Calculated properties

With r²SCAN+rVV10, we obtain for the band of the twist of CH2 bonded to C and O (mixed with the rock of CH3 bonded to C; one mode per cell) at the reacting site after the step O-H* + SiMe3(OEt) → O-SiMe2(OEt)* + CH4 on hydroxylated (101) face of α-cristobalite SiO₂ with 4.9 OH nm⁻² present as single silanols (cell covering 1.6 square nanometres) (remark: the product may have lower forms) a relative contribution of the named vibration to the band of 79 %.